Computed values

Cs2K2Cd2Te3Se [C2] / r²SCAN / mean distance between the potassium site and the 8 closest atoms 3.317 Å